| crystal | symmetry | system | functional | remark | result |
|---|---|---|---|---|---|
| wurtzite GaN | P63mc | Al on Ga's site next to interstitial F, charge +1, Cs symmetry | r2SCAN | - | length of the defect's F-N bond 1.533 Å; length of the defect's Al-F bond 1.799 Å; total spin magnetic moment 0 Bohr magnetons |
| bare Rh(111) | - | F atom (bonded to N; one of 3 alike) of intact adsorbed NF3, coverage 1.01 per nm² | r²SCAN+rVV10 | at best metastable, as a reacted form is lower | F-N bond distance 1.41 Å; height z (z = 0 at the top heavy atom of the adsorbate-free surface) 2.8 Å |